Simulation summary

Formula; Symmetry; Case; Method; Remark; Result
gas-phase ion-pair formation e⁻ + Pt(CO)2(SMe2) → Pt(CO)2⁻ + Me2S⁺ + e⁻; -; -; PBE0-D3(BJ)//ωB97X-D3(BJ); not checked against measurements; thermodynamic threshold (T = 0 K) 8.22 eV
LuTl3 intermetallic; Pm-3m, No. 221; -; r2SCAN + Boltzmann transport with electron-phonon scattering; this method missed its lab check; "phonon contribution to the electrical resistivity at 295 K 17.3 μΩ cm; electron mean free path at 295 K, ρλ/ρph 6.17 nm"
iridium; Fm-3m, No. 225; free-standing 1.33 nm thick (111) film, [1-21] transport, 6 ML slab, 300 K; PBEsol + non-self-consistent spin-orbit coupling on rescaled r2SCAN geometries; not checked against measurements; "width-normalised Sharvin conductance GSh/W 27.6 G₀/nm; ballistic conductance per unit area 1.61 ×10¹⁵ S/m²; ratio of ballistic conductance per cross-sectional area to that of the bulk 0.839; (σ/τ)/(σ/τ)_bulk at equal constant τ 0.635"
an isolated pair of neutral Ti and Ni atoms; -; lowest electronic state found, head-on collision, by centre-of-mass energy; scalar-relativistic r2SCAN; "not checked against measurements; r2SCAN's free Ti atom has a configuration that isn't the lowest in CCSD(T)"; "r_min at 1 eV 1.510 Å; r_min at 3 eV 1.436 Å; r_min at 10 eV 1.295 Å; r_min at 30 eV 1.123 Å; r_min at 100 eV 0.903 Å"
a-HfO2 (6.7 OH/nm²); -; "reaction C6H12BO3* + H* → C6H13BO3 at a full inhibitor layer of pinacolborane (bound by HBpin + H* → BC6H12O2* + H2; 3.3 per nm²), surface cell area 1.19 nm²"; transition-state theory on optB88-vdW//r2SCAN+rVV10; "r2SCAN+rVV10 missed its lab check on layers' densities and losses; one patch of a glass that a learned potential made"; "Arrhenius activation energy for the forward reaction (250 °C) 1.14 eV; log10 k_fwd (k_fwd in s⁻¹) at 250 °C 1.9; log10(k_rev/s⁻¹) at 250 °C 9.5; Ea,des of the gaseous product at 250 °C (Arrhenius) 1.52 eV; log10 k_des (k_des in s⁻¹) for the gaseous product at 250 °C 4.0"
fluorite-type Ga2Au; -; -; r2SCAN + Boltzmann transport with electron-phonon scattering; this method missed its lab check on Hall coefficients for a constant mean free path; "initial slope dρ_H/dB of the ordinary Hall resistivity at 295 K (negative if electron-like) 1.24 ×10⁻¹⁰ m³/C; lattice-scattering-limited Hall mobility at 295 K 12 cm² V⁻¹ s⁻¹"
amorphous InGaZnO4 of low density (4.75 g/cm³); -; "O atom (bonded to 1 In, 1 Ga and 1 Zn; to 2 In, 1 Ga and 1 Zn without the defect; 3.72 Å from the defect) at an O vacancy (charge +2; the missing O was bonded to 1 In and 2 Ga; nearest metals Ga at 1.9 Å, Ga at 2.0 Å, In at 2.4 Å, Ga at 3.3 Å and Ga at 3.5 Å)"; LAK on r2SCAN geometries; "such values missed their lab check; a learned potential made the glass"; ¹⁷O quadrupolar coupling constant C_Q 3.90 MHz
bare Mo(110); -; reaction SiHMe3 → SiMe3* + H* (dissociative adsorption), 1.12 nm² cell; r2SCAN+rVV10; not checked against measurements; reaction energy from separated reactants to product -2.14 eV
beta-silicon carbide; -; barium on the carbon site (BaC); hybrid DFT (HSE06); -; "nearest-neighbor Ba-Si distance (charge state +4) 2.71 Å; off-center distance of the Ba dopant, charge state +4 0.09 Å; nearest-neighbor Ba-Si distance (charge state +3) 2.72 Å; off-center distance of the Ba dopant, charge state +3 0.07 Å; nearest-neighbor Ba-Si distance (charge state +2) 2.74 Å; off-center distance of the Ba dopant, charge state +2 0.06 Å"
hafnium silicate; I4_1/amd, No. 141; hafnium vacancy (VHf), M_tot = 2 μ_B at q = +2, M_tot = 1 μ_B at q = +1, metastable state at q = +1; DD-r2SCAN; such barriers missed their lab check, and real ones can be far lower; Marcus activation energy for hole capture by the defect in charge state +1 0.00 eV
C overlayer of adatoms on Si-terminated NbSi2(10-12); -; supercell area of 1.53 nm²; optB88-vdW//rev-vdW-DF2; "not checked against measurements; the surface itself rearranges"; "mean formation energy per adsorbate at 2.0 per nm², against CH4(g) and H2(g) 1.79 eV; mean formation energy per adsorbate at 3.9 per nm², against CH4(g) and H2(g) 1.97 eV; mean formation energy per adsorbate at 10.4 per nm², against CH4(g) and H2(g) 2.14 eV"
one Kr atom on free-standing graphene with a six-atom hole (one ring) whose 6 rim atoms are replaced by O; -; at the transition state for passing through; r2SCAN+rVV10; -; "ω_max of the guest (harmonic, fixed sheet) 160 cm^-1; 2nd largest harmonic wavenumber from the guest-only partial Hessian (sheet frozen) 145 cm^-1"
Al2O3/SiO2/Si(001); -; "Al atom (bonded to 5 O at 1.77 to 2.05 Å; 3.2 Å into the amorphous Al2O3 from the SiO2/Al2O3 interface nearest the channel's lower face) in a stack"; hybrid DFT (HSE06); one small model of the interface; ground-state Al partial charge from intrinsic atomic orbitals 1.35 e
clean In2O3(111) surface of the bixbyite phase; -; reaction In* + 3 CH3SH(g) → In vacancy holding 3 H + In(SCH3)3(g) at a top In atom (originally bonded to 5 O), 1.78 nm² supercell; r2SCAN+rVV10; this method missed its lab check on which materials etch; total reaction energy per atom removed -0.44 eV
isolated slab with 5 metal-atom layers built from bulk P21/c Hf0.5Zr0.5O2 in the (111) orientation; -; Hf and Zr occupying alternate planes, 2×1 surface unit cell, adsorbate-free; LDA on r2SCAN+rVV10 geometries; not checked against measurements; "γ_surf (mean of both faces) 1.58 J/m²; excess energy over the monoclinic bulk crystal (space group P21/c) 482.7 meV per cation; abs. face-to-face vacuum-level offset 0.01 eV"
calcium disilicide; R-3m, No. 166; calcium vacancy (VCa); RPBE; the same calculation in r2SCAN missed its lab check on diffusion in compounds; defect formation energy (effective), E_f^eff, for the on-stoichiometry crystal at 300 °C 0.81 eV
N-on-O substitutional defect at a head-to-tail 90° domain wall parallel to (011) in polar o-phase (Pca21) HfO2; -; a twin that exchanges b and c, by the operation (a,c,b), charge -1, defect at (0.25, 0.75, 0.75) of the non-polar parent's cell, 3-fold O site, one defect per 74 Å² of wall; LDA on r2SCAN+rVV10 geometries; "not checked against measurements; the periodic cell distorts the wall's potential step; the wall slides freely from some places; uncorrected for its images' field, which can attract the wall"; defect-to-DW binding energy (positive means attraction) 0.141 eV
clean Ge(001)-(2×1) surface; -; reaction 2 P (top layer) → P2(g) + a dimer vacancy (desorption of a group V dimer) at the two atoms of one dimer (bare P and bare P), 2.56 nm² supercell; r2SCAN+rVV10; "not checked against measurements; no saddle was found"; activation barrier 4.29 eV
gas-phase EI fragmentation pathway IrCl2(NH2) + e⁻ → IrCl(NH2) + Cl⁺ + 2e⁻; -; -; r2SCAN-D4//ωB97X-D3(BJ); "not checked against measurements; includes a large, rough spin-orbit shift; a ground state's spin is unsure"; thermodynamic threshold (T = 0 K) 16.31 eV
amorphous oxide with a metal composition of In:Ga:Zn = 2:3:1; -; "O atom (bonded to 2 In and 2 Ga; 2.96 Å from the defect) at an O vacancy holding two H (charge +2; as one H on metal and a hydroxyl; the missing O was bonded to 2 In, 1 Ga and 1 Zn; nearest metals Ga at 1.8 Å, In at 2.2 Å, Zn at 2.5 Å, In at 2.5 Å and In at 3.6 Å)"; DFT (r2SCAN); "such values missed their lab check; a learned potential made the glass"; "¹⁷O quadrupolar coupling constant C_Q 3.97 MHz; EFG asymmetry parameter η 0.71"
one chlorine atom incorporated on the aluminum sublattice of CoAl at 4.1 Å below the Al/Co-terminated (110) face; -; -; rev-vdW-DF2; this method missed its lab check on pure metals; reaction energy for substituting Cl for Al, consuming HCl(g) and yielding ½ H2(g) and Al(s) 5.29 eV
second transition state in the aqueous cleavage of the Si-O bond of Si(OSiH3)2(CH3)-OSiH3 (a cluster model of a low-k organosilicate) by acid hydrolysis with H3O⁺; -; "3 further explicit waters, etchant at 1 mol/L, associative path; at this point: Si-O breaks"; B3LYP-D4/C-PCM; -; "interatomic distance r(Si-O) for the bond to the departing group 2.190 Å; unsigned wavenumber of the imaginary mode 69 cm^-1"
substitutional Ti on Ni sites at the (101) twin boundary of MnP-type NiSi; -; areal solute density 1/1.01 nm⁻²; DFT (PBEsol); "not checked against measurements; the solute relaxes over 1 Å off that site"; lowest segregation energy, referenced to a substitutional site in bulk NiSi (negative values favour segregation) -1.26 eV
alpha-quartz silica; P3_221, No. 154; yttrium on the silicon site (YSi), charge +1, spin 1, about C1 symmetry, nucleus: O with 2 Si at 1.61 Å, 5.17 Å from the atom with the most spin; r2SCAN on HSE06 geometries; "a lower, rearranged state exists; in a test radical the isotropic part was over 25% off the all-electron value"; "isotropic hyperfine interaction with the oxygen-17 nucleus -4.29 MHz; uniaxial hyperfine constant b of the oxygen-17 nucleus (A∥ = a + 2b) -9.28 MHz"
zinc blende Ge0.5Si0.5; -; hydrogen on the germanium site (HGe); hybrid DFT (HSE06); a charge may not be stable; "maximum stable charge state, q_max 1 e; minimum stable charge state -2 e"
gas-phase dissociative electron attachment e⁻ + nPrCOOH → CH3CH2CH2CO⁻ + OH; -; parent molecule: butyric acid; B2GP-PLYP-D3(BJ)//ωB97X-D3(BJ); not checked against measurements; thermodynamic threshold (T = 0 K) 4.25 eV
a 2-atom Ru cluster on monolayer MoSe2; -; -; r2SCAN+rVV10; "this method missed its lab check; reactions weren't searched for, so a lower one may exist"; energy difference E(surface bonds broken) − E(lowest intact form) -2.03 eV
Cl-passivated Si(001)-(2×1) with one P atom immediately below the reaction site; -; "reaction GeH4(g) + Cl* → H* + GeH3Cl(g) (exchange with a surface group; the two bonds swap partners) at a surface Si atom, 2.36 nm² supercell"; transition-state theory on RPBE//r2SCAN+rVV10; "not checked against measurements; a lower path may exist"; "log10(rate/s⁻¹) per free site from the gas at 1 Torr, 400 °C -11.5; log10(rate/s⁻¹) per free site from the gas at 1 Torr, 600 °C -8.0; log10(rate/s⁻¹) per free site from the gas at 1 Torr, 800 °C -5.7; log10(rate/s⁻¹) per free site from the gas at 1 Torr, 1000 °C -4.1"
gas-phase reaction Ti(NMe2)3(hmds) → Ti(NMe2)3 + hmds; -; hmds: bis(trimethylsilyl)amido; ωB97M(2)//PBE0-D3(BJ); not checked against measurements; BDE at 298 K 427.7 kJ mol⁻¹
a free-standing (11-20) film of 10 cation layers cut from wurtzite (P63mc) ZnO; -; with 1 HF taken up on each face per 29 Å² cell; LDA on r2SCAN+rVV10 geometries; not checked against measurements; "γ_surf (mean of both faces, relative to the crystal and free HF at 0 K) 0.36 J/m²; energy relative to bulk wurtzite (P63mc) and isolated HF at 0 K 66.0 meV per cation; [E(slab + n HF) − E(bare slab) − n E(HF)]/n -1.554 eV"
Ni2Al3 intermetallic; P-3m1, No. 164; H trapped at a vacancy of Ni; PBEsol on rescaled r2SCAN geometries; not checked against measurements; "log10 of the vacancy concentration per host atom required to trap 50% of the H at 100 °C -4.1; log10 of the vacancy concentration per host atom required to trap 50% of the H at 400 °C -2.6; log10 of the vacancy concentration per host atom required to trap 50% of the H at 800 °C -1.9"
the reaction Al(CH3)2ClI* + ScI2* → Al(CH3)ClI* + Sc(CH3)I2* on Al/Sc-terminated Al3Sc(111); -; -; harmonic transition-state theory on r2SCAN+rVV10//rev-vdW-DF2; "the same calculation in rev-vdW-DF2 missed its lab check on barriers; close to its periodic image, so may depend on the cell's size; the barrier may be too low, as DFT didn't follow the whole path; a lower minimum lies just before the saddle; only an estimate, as no saddle converged"; "log10 of the forward rate coefficient in s⁻¹ per surface site at 200 °C, for unit coverages of the reactants 1.0; log10 of the forward rate coefficient in s⁻¹ per surface site at 300 °C, for unit coverages of the reactants 3.1; log10 of the forward rate coefficient in s⁻¹ per surface site at 400 °C, for unit coverages of the reactants 4.5"